Computed values

We ran LC-ωPBE-D3(BJ)/SMD//B3LYP-D4 on the aqueous cleavage of the Si-C bond of Si(OH)3-C6H5 (a cluster model of a low-k film, as made or after a plasma) by acid hydrolysis with H3O⁺ (3 further explicit waters, etchant at 1 mol/L, direct path with no adduct) (remark: this method missed its lab check; probably too high, as the hydronium must stay beside the bond) and found that its free energy of the pre-reaction complex with respect to the isolated reactants at 25 °C is 22.6 kJ/mol, its G_rel of the first TS (H transfer) at 25 °C, referenced to the free reactants is 134.1 kJ/mol, its ΔG of the pre-cleavage intermediate measured from the separated reactants at 25 °C is 91.1 kJ/mol, its Gibbs energy of the second transition state relative to the separated reactants (Si-O forms and Si-C breaks, 25 °C) is 113.4 kJ/mol and its ΔG_PC relative to isolated reactants (T = 25 °C) is -57.2 kJ/mol.
We ran PBE0-D3(BJ)/SMD//B3LYP-D4 on the wet-chemical oxidation of the Si-H bond of SiF3-H by H2O2 with added HF in aqueous solution (3 further explicit waters, etchant at 1 mol/L, its parts already together, multistep oxidation) (remark: this method missed its lab check) and found that its free energy of the pre-reaction complex with respect to the isolated reactants at 25 °C is 28.4 kJ/mol, its Gibbs free energy of the first transition state (Si-O bond formation and H transfer) relative to the separated reactants at 25 °C is 37.0 kJ/mol, its free energy ΔG of the reaction intermediate referenced to infinitely separated reactants (adduct, 25 °C) is 21.8 kJ/mol, its Gibbs free energy of TS2 (H–O bond formation, Si–H and O–O bond cleavage) relative to the separated reactants at 25 °C is 62.8 kJ/mol and its ΔG_PC relative to isolated reactants (T = 25 °C) is -464.1 kJ/mol.
When B-N bond hydrolysis of B(NH2)(OH)-NHB(NH2)2 (BN cluster model) in water (3 further explicit waters, in pure water, associative path) is calculated with ωB97M-V/C-PCM//B3LYP-D4 (remark: this method missed its lab check), the free energy of the pre-reaction complex with respect to the isolated reactants at 25 °C is 21.5 kJ/mol, the free-energy difference at 25 °C (first intermediate, an adduct, minus separated reactants) is 79.3 kJ/mol, the G_rel of the 2nd TS (3 H transfers, T = 25 °C, zero at isolated reactants) is 90.5 kJ/mol, the second-intermediate free energy referenced to the free reactants (adduct, 25 °C) is 14.0 kJ/mol, the ΔG(INT3, adduct) vs. separated reactants at 25 °C is 45.0 kJ/mol and the free energy of the H-transfer transition state TS4 relative to the isolated reactants at 25 °C is 43.7 kJ/mol.
When the aqueous cleavage of the Hf-O bond of HfF3-OHf(OH)3 (a cluster model of HfO2) by HCl (3 further explicit waters, etchant at 1 mol/L, its parts already together, a path on which the metal first binds the new group) is calculated with r2SCAN-D4/SMD//B3LYP-D4 (remark: this method missed its lab check; includes the metal's uptake of water; the metal may hold too few waters; forms with a further bridge, which can be much lower, were left out), the free energy of the pre-reaction complex with respect to the isolated reactants at 25 °C is -121.3 kJ/mol, the Gibbs free energy of the first transition state (Hf-Cl bond formation) relative to the separated reactants at 25 °C is -86.3 kJ/mol, the G(intermediate) − G(separated reactants) at 25 °C (bond intact, new non-aqua ligand on the metal) is -141.8 kJ/mol, the Gibbs free energy of TS2 (Hf–O bond cleavage) relative to the separated reactants at 25 °C is -81.6 kJ/mol and the ΔG_PC relative to isolated reactants (T = 25 °C) is -103.5 kJ/mol.
When the Si-Si bond oxidation of SiH(OSiH3)2-SiH3 (cluster model of silicon's native oxide) by H2O2 with HF in aqueous solution (3 further explicit waters, etchant at 1 mol/L, its parts already together, one-step oxidation) is calculated with r2SCAN-D4/SMD//B3LYP-D4 (remark: this method missed its lab check), the free energy of the pre-reaction complex with respect to the isolated reactants at 25 °C is 34.1 kJ/mol, the TS free energy vs. isolated reactants (2 new Si-O bonds, Si-Si and O-O cleaved, 4 H transfers) at 25 °C is 57.0 kJ/mol and the ΔG_PC relative to isolated reactants (T = 25 °C) is -519.0 kJ/mol.
We ran LC-ωPBE-D3(BJ)/SMD//B3LYP-D4 on the breaking of the silicon-silicon bond in SiH(SiH3)2-SiH3 (a molecular model of silicon) by the OH⁻ ion in water (6 further explicit waters, etchant at 1 mol/L, associative path) (remark: this method missed its lab check) and found that its free energy of the pre-reaction complex with respect to the isolated reactants at 25 °C is 26.6 kJ/mol, its Gibbs free energy of the first transition state (Si-O bond formation) relative to the separated reactants at 25 °C is 55.6 kJ/mol, its free-energy difference at 25 °C (first intermediate, an adduct, minus separated reactants) is 40.7 kJ/mol, its Gibbs energy change from the separated reactants to transition state 2 (Si–Si bond scission) at 25 °C is 77.3 kJ/mol, its relative free energy of the bond-cleaved second intermediate bearing a new group on its center (25 °C, sum of isolated reactants set to zero) is 65.7 kJ/mol and its free energy of the H-transfer transition state TS3 relative to the isolated reactants at 25 °C is 63.3 kJ/mol.
When acid hydrolysis of the Ge–Si bond in the SiGe cluster model GeH3-SiH3 by aqueous H3O⁺ (3 further explicit waters, etchant at 1 mol/L, direct path with no adduct) is calculated with r2SCAN-D4/SMD//B3LYP-D4 (remark: this method missed its lab check), the free energy of the pre-reaction complex with respect to the isolated reactants at 25 °C is 33.1 kJ/mol, the ΔG(TS) vs. isolated reactants at 25 °C (Ge–O formation, Ge–Si scission, 2 H transfers) is 187.7 kJ/mol and the ΔG_PC relative to isolated reactants (T = 25 °C) is 31.9 kJ/mol.
When the neutral aqueous hydrolysis of Si(OH)3-F at the Si–F bond (4 further explicit waters, in pure water, associative path) is calculated with ωB97M-V/C-PCM//B3LYP-D4 (remark: this method missed its lab check), the free energy of the pre-reaction complex with respect to the isolated reactants at 25 °C is 10.1 kJ/mol, the Gibbs free energy of the first transition state (Si-O bond formation) relative to the separated reactants at 25 °C is 43.3 kJ/mol, the free-energy difference at 25 °C (first intermediate, an adduct, minus separated reactants) is 33.4 kJ/mol, the second-intermediate free energy referenced to the free reactants (adduct, 25 °C) is 54.1 kJ/mol, the G_rel of the 3rd TS (Si-F bond-breaking step, T = 25 °C, zero at isolated reactants) is 83.9 kJ/mol and the ΔG_PC relative to isolated reactants (T = 25 °C) is 35.7 kJ/mol.
We ran LC-ωPBE-D3(BJ)/SMD//B3LYP-D4 on the aqueous oxidation of the Si-Si bond of SiHF2-SiH3 (a cluster model of silicon) by H2SO5 (3 further explicit waters, etchant at 1 mol/L, its parts already together, multistep oxidation) (remark: this method missed its lab check) and found that its free energy of the pre-reaction complex with respect to the isolated reactants at 25 °C is 25.2 kJ/mol, its free energy ΔG of the reaction intermediate referenced to infinitely separated reactants (adduct, 25 °C) is 45.4 kJ/mol, its Gibbs energy at 25 °C of the second activated complex (formation of Si–O, scission of Si–Si and O–O, transfer of hydrogen) taking the separated reactants as zero is 83.5 kJ/mol and its ΔG_PC relative to isolated reactants (T = 25 °C) is -524.1 kJ/mol.
We ran LC-ωPBE-D3(BJ)/SMD//B3LYP-D4 on the GeH2(GeH3)-GeH3 + H2O2 reaction in water (Ge–Ge bond oxidation, Ge cluster model) (1 further explicit water, etchant at 1 mol/L, one-step oxidation) (remark: this method missed its lab check) and found that its free energy of the pre-reaction complex with respect to the isolated reactants at 25 °C is 29.2 kJ/mol, its Gibbs free energy of activation from the separated reactants, 2 × Ge–O formed, Ge–Ge and O–O broken, T = 25 °C is 204.9 kJ/mol and its ΔG_PC relative to isolated reactants (T = 25 °C) is -326.6 kJ/mol.
When Si–Si bond oxidation by H2O2 in the presence of HF in water (SiH2F-SiH3 cluster model of Si) (3 further explicit waters, etchant at 1 mol/L, its parts already together, one-step oxidation) is calculated with ωB97M-V/C-PCM//B3LYP-D4 (remark: this method missed its lab check), the free energy of the pre-reaction complex with respect to the isolated reactants at 25 °C is 23.8 kJ/mol, the TS free energy vs. isolated reactants (3 new Si-O bonds, Si-Si and O-O cleaved, 4 H transfers) at 25 °C is 84.6 kJ/mol and the ΔG_PC relative to isolated reactants (T = 25 °C) is -515.6 kJ/mol.
When HCl attack on an In(OH)2(H2O)-NH2 cluster representing InN with In–N bond rupture in aqueous medium (3 further explicit waters, etchant at 1 mol/L, its parts already together, a path on which the metal first binds the new group) is calculated with ωB97M-V/C-PCM//B3LYP-D4 (remark: this method missed its lab check; includes the metal's uptake of water; the metal may hold too few waters), the free energy of the pre-reaction complex with respect to the isolated reactants at 25 °C is -80.4 kJ/mol, the Gibbs free energy of the first transition state (In-Cl bond formation) relative to the separated reactants at 25 °C is -67.4 kJ/mol, the G(intermediate) − G(separated reactants) at 25 °C (bond intact, new non-aqua ligand on the metal) is -106.2 kJ/mol, the Gibbs free energy of TS2 (In–N bond cleavage) relative to the separated reactants at 25 °C is -53.8 kJ/mol and the ΔG_PC relative to isolated reactants (T = 25 °C) is -82.4 kJ/mol.
We ran LC-ωPBE-D3(BJ)/SMD//B3LYP-D4 on the Si-O hydrolysis step in acidic wet etching of low-k OSG (modeled by the Si(CH3)(OH)2-OH cluster) with aqueous H3O⁺ (3 further explicit waters, etchant at 1 mol/L, associative path) (remark: this method missed its lab check; probably too high, as the hydronium must stay beside the bond) and found that its free energy of the pre-reaction complex with respect to the isolated reactants at 25 °C is 25.9 kJ/mol, its free energy ΔG of the reaction intermediate referenced to infinitely separated reactants (adduct, 25 °C) is 82.4 kJ/mol and its ΔG_PC relative to isolated reactants (T = 25 °C) is 29.2 kJ/mol.
When the reaction SiF3-OZr(OH)3 + H2O (aqueous Si–O cleavage, Zr silicate cluster model) (3 further explicit waters, in pure water, associative path) is calculated with ωB97M-V/SMD//B3LYP-D4 (remark: this method missed its lab check; includes the metal's uptake of water; the metal may hold too few waters; forms with a further bridge, which can be much lower, were left out), the free energy of the pre-reaction complex with respect to the isolated reactants at 25 °C is -41.7 kJ/mol, the Gibbs free energy of the first transition state (Si-O bond formation and H transfer) relative to the separated reactants at 25 °C is -18.5 kJ/mol, the free-energy difference at 25 °C (first intermediate, an adduct, minus separated reactants) is -50.9 kJ/mol, the G_rel of the 2nd TS (2 H transfers, T = 25 °C, zero at isolated reactants) is -2.2 kJ/mol, the second-intermediate free energy referenced to the free reactants (adduct, 25 °C) is -35.7 kJ/mol and the Gibbs free energy of TS3 (Si-O bond formation) relative to the separated reactants at 25 °C is -10.4 kJ/mol.
When the aqueous oxidation of the Si-Si bond of SiH(OSiH3)(SiH3)-SiH3 (a cluster model of silicon's native oxide) by H2O2 with F⁻ (3 further explicit waters, etchant at 1 mol/L, its parts already together, multistep oxidation) is calculated with r2SCAN-D4/SMD//B3LYP-D4 (remark: this method missed its lab check), the free energy of the pre-reaction complex with respect to the isolated reactants at 25 °C is 20.7 kJ/mol, the Gibbs free energy of the first transition state (Si-O bond formation and H transfer) relative to the separated reactants at 25 °C is 39.5 kJ/mol, the free energy ΔG of the reaction intermediate referenced to infinitely separated reactants (adduct, 25 °C) is 39.6 kJ/mol, the Gibbs energy at 25 °C of the second activated complex (formation of Si–O, scission of Si–Si and O–O, transfer of hydrogen) taking the separated reactants as zero is 44.4 kJ/mol and the ΔG_PC relative to isolated reactants (T = 25 °C) is -497.4 kJ/mol.
When HCl attack on an AlF2(H2O)-NHAl(OH)2(H2O) cluster representing AlN with Al–N bond rupture in aqueous medium (3 further explicit waters, etchant at 1 mol/L, its parts already together, a path on which the metal first binds the new group) is calculated with r2SCAN-D4/SMD//B3LYP-D4 (remark: this method missed its lab check; includes the metal's uptake of water; the metal may hold too few waters; forms with a further bridge, which can be much lower, were left out), the free energy of the pre-reaction complex with respect to the isolated reactants at 25 °C is -40.0 kJ/mol, the Gibbs free energy of the first transition state (Al-Cl bond formation and H transfer) relative to the separated reactants at 25 °C is -4.7 kJ/mol, the G(intermediate) − G(separated reactants) at 25 °C (bond intact, new non-aqua ligand on the metal) is -25.8 kJ/mol, the Gibbs free energy of TS2 (Al–N bond cleavage) relative to the separated reactants at 25 °C is 29.7 kJ/mol and the ΔG_PC relative to isolated reactants (T = 25 °C) is -80.0 kJ/mol.
We ran r2SCAN-D4/SMD//B3LYP-D4 on the aqueous cleavage of the Si-Si bond of Si(SiH3)(OH)2-SiH3 (a cluster model of silicon) by water (2 further explicit waters, in pure water, direct path with no adduct) (remark: this method missed its lab check) and found that its free energy of the pre-reaction complex with respect to the isolated reactants at 25 °C is 3.0 kJ/mol, its Gibbs free energy change from the isolated reactants to the first transition state, where the silicon–oxygen bond forms and the silicon–silicon bond breaks, at 25 °C is 89.1 kJ/mol, its G(intermediate) − G(separated reactants) at 25 °C (bond broken, new group on the center) is 75.2 kJ/mol, its ΔG(separated reactants → TS2) at 25 °C (H transfer) is 73.1 kJ/mol and its ΔG_PC relative to isolated reactants (T = 25 °C) is -95.5 kJ/mol.
We ran ωB97M-V/SMD//B3LYP-D4 on the aqueous cleavage of the Al-O bond of AlF2(H2O)-OAl(OH)2(H2O) (a cluster model of Al2O3) by H2O2 (keeping its O-O bond) (3 further explicit waters, etchant at 1 mol/L, a path on which the metal first binds the new group) (remark: this method missed its lab check; includes the metal's uptake of water; the metal may hold too few waters; forms with a further bridge, which can be much lower, were left out) and found that its free energy of the pre-reaction complex with respect to the isolated reactants at 25 °C is -36.8 kJ/mol, its free energy of intermediate 1 (bond not yet cleaved, new ligand other than water bound to the metal) at 25 °C with respect to the separated reactants is -27.5 kJ/mol, its G_rel of the 2nd TS (2 H transfers, T = 25 °C, zero at isolated reactants) is -4.2 kJ/mol, its Gibbs free energy of the second intermediate (bond intact, new non-water ligand on the metal) relative to the separated reactants at 25 °C is -24.5 kJ/mol and its G_rel of the 3rd TS (Al-O bond-breaking step, T = 25 °C, zero at isolated reactants) is 22.4 kJ/mol.
When the aqueous cleavage of the Hf-O bond of Hf(OH)3-OHf(OH)3 (a cluster model of HfO2) by water (4 further explicit waters, in pure water, hydrolysis) is calculated with ωB97M-V/SMD//B3LYP-D4 (remark: this method missed its lab check; includes the metal's uptake of water; the metal may hold too few waters; forms with a further bridge, which can be much lower, were left out), the free energy of the pre-reaction complex with respect to the isolated reactants at 25 °C is -120.3 kJ/mol, the free energy barrier to Hf–O bond breaking measured from the isolated reactants at 25 °C is -63.4 kJ/mol and the ΔG_PC relative to isolated reactants (T = 25 °C) is -93.3 kJ/mol.
We ran ωB97M-V/SMD//B3LYP-D4 on acid hydrolysis of the Si–N bond in the SiCN cluster model Si(OH)3-N(CH3)SiH3 by aqueous H3O⁺ (3 further explicit waters, etchant at 1 mol/L, associative path) (remark: this method missed its lab check) and found that its free energy of the pre-reaction complex with respect to the isolated reactants at 25 °C is 15.9 kJ/mol, its Gibbs free energy of the first transition state (Si-O bond formation) relative to the separated reactants at 25 °C is 27.6 kJ/mol, its free energy ΔG of the reaction intermediate referenced to infinitely separated reactants (adduct, 25 °C) is 15.5 kJ/mol, its ΔG_TS2 (Si-N breaking + H transfer, T = 25 °C, relative to the free reactants) is 32.2 kJ/mol and its ΔG_PC relative to isolated reactants (T = 25 °C) is -49.4 kJ/mol.
We ran ωB97M-V/SMD//B3LYP-D4 on hydrolysis of the Al–P bond in the AlP cluster model AlCl2(H2O)-PH2 by H2O in aqueous solution (3 further explicit waters, in pure water, hydrolysis) (remark: this method missed its lab check; includes the metal's uptake of water; the metal may hold too few waters) and found that its free energy of the pre-reaction complex with respect to the isolated reactants at 25 °C is -6.8 kJ/mol, its G_rel of the first TS (H transfer) at 25 °C, referenced to the free reactants is 31.1 kJ/mol, its Gibbs free energy of the intermediate (bond intact, no new ligand other than water on the metal) relative to the separated reactants at 25 °C is -63.5 kJ/mol, its Gibbs free energy of TS2 (Al–P bond cleavage) relative to the separated reactants at 25 °C is -62.7 kJ/mol and its ΔG_PC relative to isolated reactants (T = 25 °C) is -88.2 kJ/mol.
When the GeH2(OH)-SGeH3 + H2O2 reaction in water (Ge–S bond oxidation, cluster model of GeS2) (3 further explicit waters, etchant at 1 mol/L, multistep oxidation) is calculated with PBE0-D3(BJ)/SMD//B3LYP-D4 (remark: this method missed its lab check), the free energy of the pre-reaction complex with respect to the isolated reactants at 25 °C is 17.5 kJ/mol, the Gibbs energy of the first transition state relative to the separated reactants, S-O forms and O-O breaks, 25 °C is 129.9 kJ/mol, the Gibbs energy of the first intermediate relative to the separated reactants (with the bond whole after the oxidant has split, 25 °C) is -63.3 kJ/mol and the G_rel of the 2nd TS (2 H transfers, T = 25 °C, zero at isolated reactants) is -56.3 kJ/mol.
We ran LC-ωPBE-D3(BJ)/SMD//B3LYP-D4 on the cleavage of the In-O bond in In(OH)2(H2O)-OSi(OH)3 (a model cluster for In silicate) by aqueous H3PO4 (3 further explicit waters, etchant at 1 mol/L, a path on which the metal first binds the new group) (remark: this method missed its lab check; includes the metal's uptake of water; the metal may hold too few waters; forms with a further bridge, which can be much lower, were left out) and found that its free energy of the pre-reaction complex with respect to the isolated reactants at 25 °C is -59.9 kJ/mol, its Gibbs free energy of the first transition state (In-O bond formation) relative to the separated reactants at 25 °C is -39.7 kJ/mol, its free energy of intermediate 1 (bond not yet cleaved, new ligand other than water bound to the metal) at 25 °C with respect to the separated reactants is -89.1 kJ/mol, its G_rel of the 2nd TS (2 H transfers, T = 25 °C, zero at isolated reactants) is -63.4 kJ/mol, its Gibbs free energy of the second intermediate (bond intact, new non-water ligand on the metal) relative to the separated reactants at 25 °C is -75.5 kJ/mol and its G_rel of the 3rd TS (In-O bond-breaking step, T = 25 °C, zero at isolated reactants) is -38.3 kJ/mol.
We ran r2SCAN-D4/SMD//B3LYP-D4 on HF attack on a Zn(OH)(H2O)2-SeH cluster representing ZnSe with Zn–Se bond rupture in aqueous medium (3 further explicit waters, etchant at 1 mol/L, a path on which the metal first binds the new group) (remark: this method missed its lab check; includes the metal's uptake of water; the metal may hold too few waters) and found that its free energy of the pre-reaction complex with respect to the isolated reactants at 25 °C is -42.1 kJ/mol, its Gibbs free energy of the first transition state (Zn-F bond formation) relative to the separated reactants at 25 °C is -18.8 kJ/mol, its G(intermediate) − G(separated reactants) at 25 °C (bond intact, new non-aqua ligand on the metal) is -45.8 kJ/mol, its Gibbs free energy of TS2 (Zn–Se bond cleavage) relative to the separated reactants at 25 °C is 14.1 kJ/mol and its ΔG_PC relative to isolated reactants (T = 25 °C) is -6.4 kJ/mol.